Computed values

| compound | symmetry | system | method | remark | calculated gap between filled and empty levels [eV] |
|---|---|---|---|---|---|
| tetragonal CdHgSe<sub>2</sub> | No. 122 | Bi substitutional on Se, 1/16 substitution | GAM | - | 0.000 |
| monoclinic Cd<sub>4</sub>Hg<sub>3</sub>S<sub>6</sub>Se | No. 8 | - | DFT (LDA) | - | 0.015 |
| chalcopyrite silver indium telluride | - | Fe substitutional on In, 1/10 substitution | DFT-PBEsol | doubtful: the moment doesn't fit the electron count, so bands are partly filled on this k-mesh | 0.000 |
| monoclinic CsK<sub>11</sub>Ga<sub>12</sub>H<sub>12</sub> | No. 12 | small pair separation | DFT-HSE06 | doubtful | 0.080 |